Calculated properties

tetragonal AsFeLaO (P4/nmm), (113) face, top layer 0.5 As (out of Fe2As2), then La, from the bulk band edges by r2SCAN → electron affinity χ 2.8 eV
orthorhombic Mg3MoN4 (Pmn21), (010) face, top layer Mg2N2, then MgMoN, from the bulk band edges by r2SCAN → electron affinity χ 1.7 eV
double perovskite Ba2DyNbO6, (111) face, top layer half a plane of Dy, then BaO3, from the bulk band edges by r2SCAN (remark: 4f levels left out) → electron affinity χ -0.3 eV
rhombohedral CCaN2 (R-3m), (11-20) face, top layer CCaN2, then CCaN2, from the bulk band edges by r2SCAN → electron affinity χ 0.8 eV
cubic BeCd3Se4 (P-43m), (210) face, top layer half a plane of Cd, then Se, from the bulk band edges by HSE06 → electron affinity χ 4.2 eV
triclinic Cs2PSe5 (P-1), (101) face, top layer Cs, then 3 Se, from the bulk band edges by r²SCAN+rVV10 → electron affinity χ 2.6 eV
Sr2MgMoO6 (I4/m), (100) surface, ending in O over O, from the bulk band edges by r2SCAN → electron affinity χ 3.9 eV
Sr2MnTeO6 (I4/m), (101) surface, ending in half a plane of Mn over O, from the bulk band edges by r²SCAN+U → electron affinity χ 1.7 eV
tetragonal CuGe2O7Sr2 (P-421m), (110) face, top layer Sr, then 2 O, from the bulk band edges by r2SCAN → electron affinity χ 3.4 eV
C40 CrSi2 (P6222), (0001) surface, ending in CrSi2 over CrSi2, from the bulk band edges by r2SCAN → electron affinity χ 3.5 eV
TiAuIn (F-43m), (110) surface, ending in TiAuIn over TiAuIn, from the bulk band edges by r2SCAN → electron affinity χ 4.1 eV
K4Ru2OCl10 (I4/mmm), (103) surface, ending in half a plane of KO over 2 Cl, from the bulk band edges by r²SCAN+rVV10 → electron affinity χ 5.0 eV
BaCaGa4O8 (Imm2), (010) surface, ending in Ga2O3 over Ga2O3, from the bulk band edges by r2SCAN → electron affinity χ 3.2 eV
monoclinic Cu2SSe3SiZn (Cm), (110) face, top layer half a plane of Zn, then Se, from the bulk band edges by r2SCAN → electron affinity χ 4.0 eV
PtN2 (Pa-3), (110) surface, ending in N over Pt (out of Pt2N2) and N, from the bulk band edges by r2SCAN → electron affinity χ 3.7 eV
monoclinic La3O7W (P21/m), (010) face, top layer La2O3, then 2 O, from the bulk band edges by r²SCAN+U → electron affinity χ 0.8 eV
hexagonal CaIn2P2 (P63/mmc), (10-10) face, top layer In (out of InP), then P (out of InP) and Ca, from the bulk band edges by HSE06 → electron affinity χ 2.0 eV
tetragonal Al2GeTe (I-42d), (001) face, top layer half a plane of Al, then GeTe, from the bulk band edges by HSE06 → electron affinity χ 3.6 eV
monoclinic C16H6O8Zn2 (C2/c), (001) face, top layer 2 H, then Zn, from the bulk band edges by HSE06 → electron affinity χ 3.3 eV
orthorhombic Cd2MgO3 (Cmc21), (110) face, top layer O, then Cd, from the bulk band edges by HSE06 → electron affinity χ 4.5 eV
tetragonal Au2BaSe2 (I41/amd), (103) face, top layer half a plane of Au, then Se, from the bulk band edges by HSE06 → electron affinity χ 3.0 eV
Ba2Ca(HPO4)2(H2PO4)2 (P21/c), (010) surface, ending in H over O, O, PO and H, from the bulk band edges by HSE06 → electron affinity χ 0.8 eV
tetragonal CaO3Ti (I4/mcm), (101) face, top layer half a plane of CaO, then O, from the bulk band edges by r2SCAN → electron affinity χ 4.1 eV
trigonal SSeW (P-3m1), (0001) face, top layer S, then W, S and Se, from the bulk band edges by r²SCAN+rVV10 → electron affinity χ 4.4 eV
monoclinic Mg2O8Te3 (C2/c), (100) face, top layer half a plane of O, then half a plane of Te, half a plane of O and O, from the bulk band edges by HSE06 → electron affinity χ 1.9 eV
monoclinic Se5Sn (C2/m), (001) face, top layer Se, then Se and Se, from the bulk band edges by r²SCAN+rVV10 → electron affinity χ 5.2 eV
9R-BaMnO3, (01-12) face, top layer half a plane of O, then Ba, from the bulk band edges by r²SCAN+U → electron affinity χ 2.6 eV
cubic perovskite CdCsF3, (210) face, top layer F (out of CdF2), then Cs (out of CsF) and CdF2, from the bulk band edges by HSE06 → electron affinity χ 2.7 eV
monoclinic ordered In0.75Ga0.25N (Cm), (11-1) face, top layer In2N2, then InGaN2, from the bulk band edges by r2SCAN → electron affinity χ 4.6 eV
C16H20Cl2FeMnN6O2 (P-1), (01-2) surface, ending in HN over half a plane of H, CH and C3H, from the bulk band edges by HSE06 → electron affinity χ 1.9 eV
Hg3ZrS2Cl6 (P21/c), (100) surface, ending in SCl over 3 Hg, from the bulk band edges by r²SCAN+rVV10 → electron affinity χ 4.2 eV
monoclinic AlO4W (C2/m), (20-1) face, top layer O, then O and Al, from the bulk band edges by r²SCAN+U → electron affinity χ 5.3 eV